DFT results

Q: What does GGA-PBE give for manganese monoselenide (I-4m2, no. 119) (+1% (110) biaxial strain)?
A: The net magnetization is 0.00 μ_B/atom.

Q: What does PW91 give for CuFeSe2 (R-3m) (started as C2/m)?
A: The net magnetization is 0.64 μ_B/atom.

Task: estimate the DFT-LDA result for RhCo2 (P-3m1, no. 164).
Answer: net magnetization 1.13 μ_B/atom

Q: What does GGA-PBEsol give for MnFe2Ni3 (P2/m, no. 10)?
A: The net magnetization is 1.75 μ_B/atom.

Q: What does GGA-PBE give for La2TiFeO6 (P4/mmm, no. 123)?
A: The net magnetization is 0.29 μ_B/atom.

Q: What does PW91 give for Ni2AlFe (P4/mmm) (on the lattice of Ni2MnFe)?
A: The net magnetization is 0.83 μ_B/atom.

Q: What does DFT-LDA give for K6IrCrF12 (R-3m, no. 166) (under 2 GPa)?
A: The net magnetization is 0.15 μ_B/atom.

Task: estimate the GGA-PBEsol result for MnZn3 (Pm-3m, no. 221) (remark: not the ground state).
Answer: net magnetization 0.60 μ_B/atom